Computed values

With rev-vdW-DF2 on r²SCAN+rVV10 geometries, we obtain for the reaction Si-O + H2 → Si-H + H-O of one molecule with one Si-O bond in amorphous SiO2 of low density (at one 1.63 Å bond picked for a low transition state, with the attacked Si bonded to 4 O, and the leaving O to 2 Si at an angle of 125° to the bond) (remark: barely checked against measurements; the glass is a bond-switching model; probably about 0.2 eV too low, to judge by coupled cluster on molecules) a transition-state energy (relative to the free gas and the empty glass) of 1.94 eV and an activation barrier (from the molecule's lowest state beside the bond) of 2.06 eV.
Calculations on the reaction Si-Si + H2S → Si-SH + H-Si of one molecule with one Si-Si bond in hydrogenated amorphous silicon carbide (SiC:H) with 42% H (modelled as Si40C44H60) (lowest found in a search over such bonds) with r²SCAN+rVV10 (remark: barely checked against measurements; the glass is a bond-switching model; probably about 0.2 eV too low, to judge by coupled cluster on molecules) yield a transition-state energy (relative to the free gas and the empty glass) of 0.89 eV.
With PBE0-D3(BJ) on r²SCAN+rVV10 geometries, we obtain for the reaction Si-O + CH3OH → Si-OCH3 + H-O of one molecule with one Si-O bond in porous low-k organosilicate glass (SiCOH) with two methyl groups per three Si atoms (simulated as Si27C18O45H54) (attack at the Si of one SiO3C1 unit, 1.64 Å bond picked for low saddle-point energy, leaving O shared by 2 Si with a bridging angle of 128°) (remark: barely checked against measurements; the glass is a bond-switching model; probably about 0.2 eV too low, to judge by coupled cluster on molecules) a transition-state energy (relative to the free gas and the empty glass) of 0.94 eV and an activation barrier (from the molecule's lowest state beside the bond) of 1.38 eV.